HSE gives magnesium substituting for boron in hexagonal boron nitride (at the measured lattice, charge +1, spin 1, about C3v symmetry, nucleus: B with 3 N at 1.44 to 1.45 Å, 3.43 Å from the atom with the most spin, mean of 3 alike) (remark: in a test radical the isotropic part was over 25% off the all-electron value) an isotropic ¹¹B hyperfine coupling a of 0.02 MHz and an axial ¹¹B hyperfine coupling b (A∥ = a + 2b) of 0.31 MHz. DD-PBE0 on HSE06 geometries gives boron substituting for carbon neighboring gallium substituting for silicon in 4H-silicon carbide (4H polytype, charge -1, spin 1/2, on the hexagonal site of Si and the quasi-cubic site of C, about Cs symmetry, nucleus: B with 3 Si at 1.91 Å and 1 Ga at 2.12 Å, part of the defect and with the most spin) an isotropic ¹¹B hyperfine coupling a of 16.6 MHz, an axial ¹¹B hyperfine coupling b (A∥ = a + 2b) of 26.8 MHz, a quadrupole coupling eQVzz/h of ¹¹B of 2.44 MHz and a net spin on the atom (in its Voronoi cell) of 0.407 electrons. PBEsol on HSE06 geometries gives boron substituting for aluminum neighboring gallium substituting for aluminum in wurtzite aluminum nitride [P6₃mc, hexagonal] (charge +1, spin 1/2, about C1 symmetry, nucleus: B with 3 N at 1.52 to 1.53 Å, part of the defect, 2.7 Å from the atom with the most spin) an isotropic ¹¹B hyperfine coupling a of 1.12 MHz, an axial ¹¹B hyperfine coupling b (A∥ = a + 2b) of 0.66 MHz, a quadrupole coupling eQVzz/h of ¹¹B of 3.43 MHz and a net spin on the atom (in its Voronoi cell) of 0.003 electrons. r2SCAN on HSE06 geometries gives B on Ga's site next to Fe on Ga's site in wurtzite GaN [P63mc] (charge -1, spin 2, about C1 symmetry, nucleus: B with 4 N at 1.59 to 1.70 Å, part of the defect, 3.13 Å from the atom with the most spin) (remark: in a test radical the isotropic part was over 25% off the all-electron value) an isotropic ¹¹B hyperfine coupling a of 0.20 MHz and an axial ¹¹B hyperfine coupling b (A∥ = a + 2b) of 0.76 MHz.